DFT results

According to LAK ΔSCF on r2SCAN geometries, an O atom (neighbours Ga at 1.84 Å (which has 4 O), Ga at 1.88 Å (4 O), Zn at 1.99 Å (4 O); 2.56 Å from the defect) at an O vacancy holding one H (charge +1; as H on metal; the missing O was bonded to 1 In, 1 Ga and 1 Zn; nearest metals Zn at 1.9 Å, In at 2.1 Å, Ga at 2.7 Å, Zn at 3.4 Å and Zn at 3.4 Å) in low-density amorphous InGaZnO4 (5.53 g/cm³) (remark: not checked against measurements; a learned potential made the glass; includes a lasting rearrangement of the glass; without the cell's charged background, about 0.2 eV higher per unit of positive charge) has an O 1s core-level shift (CLS) from the mean O binding energy in the pristine film of 1.12 eV.
At the HSE06 ΔSCF on r2SCAN+rVV10 geometries level, an O atom (in a molecule with no bond to the surface; bonded to C and Si; accepting an H bond from O) of intact adsorbed (3-aminopropyl)triethoxysilane on amorphous SiO2 with 4.1 OH per nm² (coverage 0.69 per nm²) (remark: not checked against measurements; one small patch, and a learned potential made the glass; the surface is metastable, as it has a lower form) shows a core-level O 1s binding-energy shift (relative to O bonded to C and Si in gaseous APTES) of 0.96 eV.